Calculated properties

| formula | space group | case | theory | remark | result | experimental value |
|---|---|---|---|---|---|---|
| ordered ZnSe<sub>0.375</sub>Te<sub>0.625</sub> | P3m1 | phosphorus incorporated on the tellurium sublattice (P<sub>Te</sub>) (site 5 of 5), 1 in 15 | r2SCAN+rVV10 | doubtful | calculated largest spacing between adjacent energy levels near the Fermi level 0.816 eV | - |
| Na<sub>2</sub>ZrGe<sub>2</sub>O<sub>7</sub> | P-1 | - | evGW0@r2SCAN | - | calculated largest spacing between adjacent energy levels near the Fermi level 6.459 eV; calculated HOMO-LUMO gap 6.459 eV | - |
| magnesium orthosilicate | Cmc2<sub>1</sub> | tungsten incorporated on the silicon sublattice (W<sub>Si</sub>), 1 in 10 | GGA-PBEsol | doubtful: the run may have ended in a false, metastable or unconverged electronic or spin state | calculated largest spacing between adjacent energy levels near the Fermi level 2.086 eV; calculated HOMO-LUMO gap 0.260 eV | undoped Mg2SiO4 (forsterite, olivine, Pnma): band gap = 8.8 eV (approximate) |
| SnGeO4 | Cmmm | - | PBE0 | - | calculated largest spacing between adjacent energy levels near the Fermi level 3.717 eV; calculated HOMO-LUMO gap 3.717 eV | - |